Calculated properties

With DD-RSH-CAM, we obtain for the Pt_i defect in β-Si3N4 a d_min(Pt–N), q = +2 of 2.40 Å, a d_min(Pt–N), q = +1 of 2.37 Å, a d_min(Pt–N), q = 0 of 2.37 Å and a d_min(Pt–Si), q = -2 of 2.47 Å.
With DD-RSH-CAM, we obtain for the Pt_Al defect in wurtzite AlN a d_min(Pt–N), q = -3 of 2.09 Å and a Pt displacement from the ideal lattice site, charge state -3 of 0.58 Å.
With HSE06, we obtain for the Pt_i defect in sinoite (Si2ON2) a d_min(Pt–N), q = +2 of 2.07 Å, a d_min(Pt–N), q = +1 of 2.25 Å, a d_min(Pt–N), q = 0 of 2.08 Å, a d_min(Pt–Si), q = -2 of 2.39 Å and a d_min(Pt–Si), q = -4 of 2.41 Å.
With HSE06, we obtain for the Pt_B defect in h-BN a d_min(Pt–N), q = -2 of 2.10 Å, a Pt displacement from the ideal lattice site, charge state -2 of 1.36 Å, a d_min(Pt–N), q = -3 of 2.01 Å and a Pt displacement from the ideal lattice site, charge state -3 of 1.05 Å.
Calculations on the Pt_Al defect in monoclinic ordered Ga0.125Al0.875N (space group Cm) (an ordered alloy, on the 2a site with 4 N neighbours at a mean 1.90 Å) with DD-RSH-CAM yield a d_min(Pt–N), q = +3 of 1.90 Å, a Pt displacement from the ideal lattice site, charge state +3 of 0.08 Å, a d_min(Pt–N), q = +2 of 1.97 Å, a Pt displacement from the ideal lattice site, charge state +2 of 0.11 Å, a d_min(Pt–N), q = +1 of 1.99 Å and a Pt displacement from the ideal lattice site, charge state +1 of 0.06 Å.